DFT results

Formula; Case; Functional; Remark; Zn 2p3/2 binding energy (referenced to the vacuum level of the adsorbate-free surface, calibrated to one measured line) [eV]
hydroxyl-terminated wurtzite ZnO(0001) with bridging OH at a surface density of 5.6 nm⁻²; "surface Zn atom (bonded to 3 O, and to O of the adsorbate; 1.4 Å below the adsorbate-free surface's top heavy atom) beside the adsorbed product of the step O-SnMe(NMe2)2* + H2O → O-SnMe(NMe2)(OH)* + HNMe2 (earlier: SnMe(NMe2)3 binds at O-H and loses NMe2 as HNMe2), coverage 0.92 per nm²"; PBEsol ΔSCF on r2SCAN+rVV10 geometries; "its lab check passed, but had no case like this; the slab has an unscreened polarization field; the slab's own field lowers the top's lines by roughly 0.2 eV against the substrate's; its calibration, in a metal, may not carry over; the product may have lower forms"; 1024.14